Simulation summary

At the HSE12s level, BaSrF2 (space group R-3m) shows a lowest zone-center optical phonon frequency (negative if imaginary) of 75.08 cm⁻¹.